At the DFT-PBEsol level, Ag2HgSiSTe3 (Cm) shows an average electron effective mass of 0.09 m₀.
At the DFT (r2SCAN) level, Mo2W7 (P-3m1) shows a calculated energy band gap of 0.00 eV.
At the r²SCAN+D3(BJ) level, ordered Al3Te3.5Se0.5 (Pm) (at 0.5 GPa) shows a unit-cell edge length a of 6.965 Å, a cell parameter along the b axis of 3.947 Å, a lattice constant c of 13.43 Å, a crystallographic density Dx of 5.181 g/cc, an average nearest-neighbor distance of 2.665 Å and a shortest Al–X distance (X in the first shell) of 2.536 Å.
According to MACE-MPA-0 (machine-learned potential), TaCoIr (Pmma) has a volume per atom of 14.3 Å³ per atom.
According to PET-OMat-S (machine-learned potential), Ta6NiAl (Pm-3) has a modulus of rigidity (Hill average) of 80.96 GPa, a Young's modulus (Voigt–Reuss–Hill average) of 210.2 GPa, an elastic stiffness constant C11 of 347.6 GPa, an elastic stiffness constant C12 of 86.59 GPa, an elastic stiffness constant C44 of 58.22 GPa and a νH of 0.298.
According to DFT (r2SCAN), SnGe2SiO8 (Cmmm) has a unit-cell edge length a of 6.218 Å, a cell parameter along the b axis of 6.336 Å, a lattice constant c of 5.847 Å, a crystallographic density Dx of 6.056 g/cc, an average nearest-neighbor distance of 1.857 Å and a shortest Ge–X distance (X in the first shell) of 1.899 Å.
According to hybrid DFT (HSE06), HfMo3C2N2 (R-3m) has an average DOS within approximately ±0.2 eV of the Fermi level of 0.530 states/eV per atom.
At the vdW-DF2 level, HfZr2Ni4Ge4 (Immm) (+1% uniaxial strain along [100]) shows an average DOS within approximately ±0.4 eV of the Fermi level of 0.446 states/eV per atom.